First-principles data

crystal; symmetry; case; method; result
NbRu4Zn2Ge; P4/mmm; -; AM05; density of states within about 0.2 eV of the Fermi energy 0.800 states/eV per atom
Ba1 Na2 Y1; P4/mmm, #123; at the lattice parameters of BaCa2Y; rMS-RPBEl; "density of states within about 0.2 eV of the Fermi energy 1.657 states/eV per atom; mean Fermi velocity ⟨v_F⟩ 2.363 10⁵ m/s"